{"compound": "B2 ScPt", "space_group": "Pm-3m", "method": "DFT (PBEsol)", "remark": "without LO-TO splitting", "highest optical phonon frequency at Γ [cm-1]": 169}
{"compound": "Sc5Ga3N8", "space_group": "P4mm", "method": "DFT (PBEsol)", "K_0 [GPa]": 211}
{"compound": "CdZn2S3", "space_group": "I-4m2", "system": "+1.5% biaxial strain in the (001) plane", "method": "r2SCAN meta-GGA", "E_strained − E_unstrained [meV/atom]": 2.052, "average in-plane normal stress (+ tensile, − compressive) [GPa]": 1.087}
{"compound": "As2S2Se", "space_group": "R-3m", "method": "r2SCAN+D3(BJ)", "harmonic mean of the directional hole effective masses [m0]": 0.446}